Task: estimate the r²SCAN+rVV10 result for TaCo₂Al (space group P4/mmm, #123).
Answer: formation energy -0.3 eV/atom

Task: estimate the DFT-r2SCAN result for Zr₂SnS₂Se₄ (space group P3m1, #156) (remark: doubtful: it includes the strain energy of another functional's geometry).
Answer: formation energy -1.2 eV/atom

Q: What does MACE-MPA-0 (machine-learned potential) give for InGaAlVAs4 (space group Pm)?
A: The formation energy is -0.2 eV/atom.

Q: What does DFT-r2SCAN give for Sr2CaInO (space group P4/mmm)?
A: The formation energy is -1.5 eV/atom.

Task: estimate the PET-OMAD-S (machine-learned potential) result for GaAl₂Sb₃ (space group C222, #21).
Answer: formation energy -0.1 eV/atom

Task: estimate the PET-OMat-S (machine-learned potential) result for NiSiGe (space group Pmn21).
Answer: formation energy -0.2 eV/atom

Q: What does DFT-PBEsol give for Li₅AgIn₂Al₄Se₁₂ (space group I-4, #82)?
A: The formation energy is -0.9 eV/atom.

Q: What does DFT-r2SCAN give for TiRhAl₅ (space group P4/mmm, #123)?
A: The formation energy is -0.6 eV/atom.

Task: estimate the rev-vdW-DF2 result for Cs₂K₂AgAuSb₂ (space group P-1, #2).
Answer: formation energy -0.5 eV/atom

Task: estimate the DFT-HSE06 result for TlSbTe₂ (thallium antimony telluride) (space group R3m, #160).
Answer: formation energy -0.2 eV/atom

Q: What does RPA@r²SCAN give for V₂MoRu (space group P4/mmm, #123)?
A: The formation energy is -0.3 eV/atom.

Q: What does DFT (LDA) give for Ba2CaB2Se4S2 (space group P-1) (remark: doubtful: it includes the strain energy of another functional's geometry)?
A: The formation energy is -1.2 eV/atom.